First-principles data

1. IrNiGeSi in Pm, No. 6, (001) in-plane biaxial strain of -2.25%: rev-vdW-DF2 volume 13.8 Å³/atom
2. LaAgW2O8 in C2/m, No. 12, (001) in-plane biaxial strain of -3%: DFT-PBEsol energy relative to the unstrained cell 9.437 meV/atom, mean in-plane stress, positive in tension -3.599 GPa